At the PBEsol level, hcp Pt [P63/mmc] shows a mean Fermi velocity ⟨vF⟩ of 3.638 10⁵ m/s.

At the PBEsol level, CdI2-type PdTe2 (at p = 6 GPa) (remark: doubtful) shows a mean Fermi velocity ⟨vF⟩ of 6.845 10⁵ m/s.

At the PBE+D2 level, rhombohedral CrNbCN [R3m] shows a mean Fermi velocity ⟨vF⟩ of 3.971 10⁵ m/s and a max. atomic spin moment ms of 1.782 μ_B.

According to PBEsol, cubic ZrS2 [Fm-3m] has a mean Fermi velocity ⟨vF⟩ of 3.350 10⁵ m/s.